First-principles data

* bare, unpassivated (-111) surface of the monoclinic polymorph of HfO₂, N atom (bonded to 3 F, and to Hf of the surface) of intact adsorbed NF3, coverage 0.76 per nm²: r²SCAN ΔSCF on r²SCAN+rVV10 geometries (remark: its lab check passed, but had no case like this; at best metastable, as a reacted form is lower; less sure, as electrons probably drifted into a level that the hole pulls down) N 1s BE (vs. E_vac of the adsorbate-free surface, one-point calibration to experiment) 412.75 eV
* bare Ti(0001), N atom (in C6H12NSi2; bonded to 2 Si, and to 3 Ti of the surface) of reacted SiMe3(NHSiMe3) (split into C6H12NSi2 (on Ti) and 7 × H (on Ti)), coverage 0.84 per nm²: r²SCAN ΔSCF on r²SCAN+rVV10 geometries (remark: its lab check passed, but had no case like this; other products may be lower) N 1s binding energy (referenced to the Fermi level, calibrated to one measured line) 397.30 eV